First-principles data

We ran B3LYP-D4/C-PCM with no outer waters on [LaF5(OH)]3− in water (octahedral, spin multiplicity 1) and found that its bond distance R(La–F) is 2.398 Å and its length of the La–O(H) bond is 2.422 Å.